* bare GaAs(110) surface, surface As atom (bonded to 3 Ga, and to Ga of the adsorbate; 0.1 Å below the adsorbate-free surface's top heavy atom) beside intact adsorbed GaMe3, at a coverage of 0.74/nm²: HSE06 ΔSCF on r2SCAN+rVV10 geometries (remark: its lab check passed, but had no case like this; its calibration, in a metal, may not carry over; at best metastable, as a reacted form is lower) As 3d5/2 binding energy (referenced to the vacuum level of the adsorbate-free surface, calibrated to one measured line) 45.75 eV
* bare Cu(111), As atom (bonded to 3 N, and to Cu of the surface) of intact adsorbed As(NMe2)3, coverage 1.14 per nm²: RPBE ΔSCF on r2SCAN+rVV10 geometries (remark: its lab check passed, but had no case like this; its calibration, in a metal, may not carry over) As 3d5/2 BE (vs. EF, one-point calibration to experiment) 43.15 eV
* clean Co(0001), As atom (bonded to 3 H, and to Co of the surface) of intact adsorbed AsH3, at a coverage of 1.19/nm²: PBEsol ΔSCF on r2SCAN+rVV10 geometries (remark: its lab check passed, but had no case like this; its calibration, in a metal, may not carry over; at best metastable, as a reacted form is lower) As 3d5/2 BE (vs. EF, one-point calibration to experiment) 42.35 eV